DFT results

| compound | symmetry | case | method | result |
|---|---|---|---|---|
| orthorhombic CaFe₂O₃ | Immm, No. 71 | - | HSE06 hybrid DFT | mean atomic volume 11.3 A^3/atom |
| hexagonal NbWS₂Te₂ | P6̄m2, No. 187 | at the lattice parameters of TiWS₂Te₂ | r²SCAN+rVV10 | calculated band gap Eg 0.00 eV |